Computed values

r²SCAN predicts that CdGePBi in I212121 has a calculated band gap of 0.0 eV.
HSE06 gives ordered Sn₀.₁Ge₀.₁Si₀.₈ in Imm2, orthorhombic (+1% uniaxial strain along [001]) a calculated band gap of 0.9 eV.
GW (G₀W₀@PBEsol) predicts that SrSc2HfO6 in P4/mmm has a calculated band gap of 2.7 eV.
HSE06 predicts that Cr₃FeS₄ in I4̄2m, tetragonal (on the lattice of Cu3FeS4) has a calculated band gap of 0.0 eV.
evGW@r2SCAN predicts that O₁₁Sc₂Si₄ in P1̄, triclinic (+0.8% uniaxial strain along [100]) has a calculated band gap of 8.3 eV.
LAK gives BaBi₂Ga₂O₇ in R32, rhombohedral a calculated band gap of 3.7 eV.
GW (G₀W₀@r2SCAN) gives Al₄InN₂P₃ in R3m, rhombohedral (-1% biaxial strain in the (0001) plane) a calculated band gap of 0.9 eV.
HSE12 gives MnFe5Cd4 in P4/mmm (on the lattice of MnFe5Ga4) a calculated band gap of 0.0 eV.
rMGGAC gives Cl₃H₄NSn in R3, rhombohedral (on the lattice of H4SnNBr3) a calculated band gap of 3.7 eV.
evGW0@r2SCAN predicts that ScGe2SbTe5 in P3m1 has a calculated band gap of 0.6 eV.
BLYP predicts that BiO₄Sc in Cmmm, orthorhombic (at 6 GPa) has a calculated band gap of 0.0 eV.
As measured, La2Te3 (I-43d) has a band gap of 1.4 eV. HSEsol predicts that lanthanum(III) telluride (La₂Te₃) in Fddd, orthorhombic has a calculated band gap of 1.5 eV.
evGW@r2SCAN gives LiO₄ScZn₂ in I4̄, tetragonal a calculated band gap of 5.7 eV.
LDA gives AlAs₃Ga₃N in P3m1, trigonal a calculated band gap of 0.0 eV.
HSE12s predicts that InLa₂MgNi in P4/mmm, tetragonal (+3% shear strain between [110] and [001]) has a calculated band gap of 0.0 eV.
LDA gives cesium lead iodide (CsPbI₃) in Cmcm, orthorhombic (+0.8% biaxial strain in the (001) plane) a calculated band gap of 2.2 eV.
In experiments on unstrained Fe (gamma, Fm-3m), the band gap is 0 eV (metallic, no gap). LDA (VWN) predicts that fcc Fe in Fm-3m (-0.5% uniaxial strain along [110]) has a calculated band gap of 0.0 eV.
r²SCAN predicts that Cl₆FeIn₂Pb in R3̄, rhombohedral (-0.8% uniaxial strain along [11-20]) has a calculated band gap of 0.8 eV.
LDA predicts that ReS₄Sn in C2/m, monoclinic (at 4 GPa) has a calculated band gap of 0.0 eV.
rVV10 predicts that C₇H₃ClN₂O₂ in P1̄, triclinic (+1.6% uniaxial strain along [010]) has a calculated band gap of 2.4 eV.
Experimentally, Se0.5Te0.5 (alloy, P3121) has an optical gap of 0.75 eV (approximate, nominal composition, optical absorption). r²SCAN predicts that SeTe in P6₃/mmc, hexagonal has a calculated band gap of 0.0 eV.
GGA-PBEsol gives Mg2OS in Pmmn a calculated band gap of 3.2 eV.
r²SCAN predicts that CaFePdGe2 in I-4m2 (remark: not the ground state) has a calculated band gap of 0.0 eV.
HSE06 gives Mo3Hf2Ta3C8 in P2/m a calculated band gap of 0.0 eV.